formula	symmetry	system	functional	remark	result
tetragonal HfTaSe	P4/nmm, tetragonal	2D slab, 1 layer	vdW-DF3-opt2	doubtful: it includes the strain energy of another functional's geometry	energy of formation -0.72 eV/atom
hexagonal CoNi$_{5}$	P$\bar{6}$m2, hexagonal	(11$\bar{2}$0) slab, 6.1 Å film	PBEsol	-	density of states within about 0.2 eV of the Fermi level 1.587 states/eV per atom; spin polarisation near the Fermi level -79.19 %; largest spin moment on one atom 1.967 μB
orthorhombic PdAu$_{4}$In$_{2}$	Cmmm, orthorhombic	point defect $\mathrm{Ag_{In}}$, 1 in 8	PBEsol	-	density of states within about 0.4 eV of the Fermi level 0.345 states/eV per atom
NiHfAs2	Pnma	-	SevenNet-0 (machine-learned potential)	-	volume 16.7 Å³/atom
antifluorite Li$_{2}$O	-	point defect $\mathrm{Re_{Li}}$, 1 in 32	HSE06	-	substitution energy 8.28 eV
tetragonal Mo$_{8}$Cr	I4/mmm, tetragonal	-	HSE06	-	volume 15.0 Å³/atom
WReSn	I4/mmm	-	r2SCAN+rVV10	-	volume 18.0 Å³/atom
monoclinic La$_{4}$PbGeI$_{4}$	C2/m, monoclinic	-	HSE06+D3	-	volume 39.6 Å³/atom
CsTlZn2Sb2	P-3m1	-	PBEsol	-	shear modulus (Hill average) 17.15 GPa; Young's modulus (Hill average) 43.35 GPa; elastic constant C11 74.66 GPa; elastic constant C12 30.20 GPa; elastic constant C13 16.78 GPa
orthorhombic InGa$_{3}$Al$_{2}$P$_{6}$	Pmm2, orthorhombic	neutral point defect $\mathrm{v_{P}}$ (site 6 of 6), 24-atom cell	WC	-	theoretical widest gap near the Fermi level 0.406 eV; theoretical gap between filled and empty levels 0.000 eV
monoclinic ScCr$_{2}$W$_{3}$	Cm, monoclinic	-	MS-PBEl	-	theoretical band gap 0.00 eV
orthorhombic Li$_{3}$TaNb$_{2}$Co$_{3}$Al$_{3}$	Imm2, orthorhombic	-	PET-OMat-S+D3(BJ) (machine-learned potential)	-	shear modulus (Hill average) 101.1 GPa; Young's modulus (Hill average) 249.4 GPa; highest zone-centre vibration of the computed cell 518.2 cm⁻¹; energy of mixing from LiTaCoAl and LiNbCoAl in the F-43m structure -0.457 meV/atom; Poisson's ratio (Hill average) 0.234; longitudinal speed of sound in a polycrystal 6.436 km/s
hexagonal Mg$_{3}$ZnAl$_{3}$	P6$_{3}$/m, hexagonal	(10$\bar{1}$0) slab, 13.7 Å film	HSE06	doubtful: it includes the strain energy of another functional's geometry	surface energy 0.91 J/m2
wolframite-type FeWO$_{4}$	-	(001) slab, 4.9 Å film	r2SCAN+rVV10	-	electron affinity 4.63 eV
trigonal Ti$_{2}$Pd$_{3}$In	P$\bar{3}$m1, trigonal	point defect $\mathrm{Zr_{Ti}}$ (next to 3 In, 8 Pd and 3 Ti), 1 in 12	PBEsol	-	substitution energy -0.27 eV
χ-WCo$_{3}$	-	point defect $\mathrm{Ti_{W}}$, 1 in 6	PBEsol	-	density of states within about 0.4 eV of the Fermi level 0.882 states/eV per atom; spin polarisation near the Fermi level -1.92 %; net spin moment of the cell 1.956 μB; largest spin moment on one atom 0.138 μB
tetragonal MoCo$_{3}$Al$_{2}$	P4/mmm, tetragonal	(110) slab, 7.7 Å film	PBEsol	-	density of states within about 0.2 eV of the Fermi level 0.884 states/eV per atom
orthorhombic FrLi$_{2}$As	Pmmn, orthorhombic	(010) slab, 17.6 Å film	HSE06	-	mean distance to the nearest neighbour 2.810 Å; distance between the film's outermost nuclei 16.46 Å; shortest distance between two atoms 2.510 Å
tetragonal PdNiZn$_{5}$	P4/mmm, tetragonal	neutral point defect $\mathrm{v_{Ni}}$, 28-atom cell	HSE06	-	density of states within about 0.4 eV of the Fermi level 0.285 states/eV per atom
hexagonal Ba$_{7}$F$_{12}$Cl$_{2}$	P$\bar{6}$, hexagonal	neutral point defect $\mathrm{v_{F}}$ (next to 4 Ba and 5 F), 42-atom cell	HSE06	-	mean outward shift of the defect site's first shell of neighbours 0.009 Å; largest shift of a host atom 0.054 Å
Hf$_{2}$Ti$_{2}$SnS$_{10}$	-	2D slab	r2SCAN	-	electron affinity 5.68 eV
Zr4VC2N3	Imm2	-	r2SCAN	-	density of states within about 0.4 eV of the Fermi level 0.393 states/eV per atom
Ba2LaRh	P4/nmm	(100) surface, 6.1 Å film	r2SCAN	-	surface energy 0.57 J/m2
Hf5Ru4In	P4/mmm	(110) surface, 9.0 Å film	PET-OMat-S (machine-learned potential)	-	surface energy 1.81 J/m2
orthorhombic Ga$_{3}$Al$_{2}$As$_{3}$Sb$_{2}$	Imm2, orthorhombic	neutral point defect $\mathrm{v_{As}}$ (next to 4 Al), 30-atom cell, from the pure elements	PET-OMat-S (machine-learned potential)	-	defect formation energy 3.52 eV
monoclinic ScSbO$_{4}$	P2$_{1}$/c, monoclinic	(001) slab, 5.3 Å film	PBEsol	-	electron affinity 4.80 eV
wurtzite GaP	-	point defect $\mathrm{Zn_{Ga}}$, 1 in 18	r2SCAN	-	substitution energy 1.01 eV
orthorhombic Hf$_{4}$Zr$_{2}$C$_{3}$N$_{3}$	Pmm2, orthorhombic	neutral point defect $\mathrm{v_{Hf}}$ (site 1 of 4), 24-atom cell, from the pure elements	PET-OMat-S (machine-learned potential)	-	defect formation energy 6.00 eV
cubic MgIrRhAl	F$\bar{4}$3m, cubic	neutral point defect $\mathrm{Ir_{Mg}}$, 32-atom cell	PBEsol	-	density of states within about 0.4 eV of the Fermi level 0.379 states/eV per atom
orthorhombic CsCNSe	Pnma, orthorhombic	(010) slab, 6.3 Å film	HSE12	doubtful: it includes the strain energy of another functional's geometry	surface energy 0.07 J/m2
Ti5Ir6Zn	Immm	(001) surface, 12.3 Å film	PBEsol	-	surface energy 2.69 J/m2
orthorhombic BaSn$_{2}$O$_{3}$	Imma, orthorhombic	(001) slab, 5.1 Å film	PBEsol	-	electron affinity 2.87 eV